First-principles data

* tetragonal LiPt2Bi3 (P-4m2): GGA-PBE volume 24.9 Å³ per atom
* C14 MoBe2 (P63/mmc): r²SCAN density 6.09 g/cm³, cohesive energy 4.74 eV/atom, states at Fermi level 0.32 per eV per atom; vs experiment: density = 6.058 g/cm³ (X-ray density)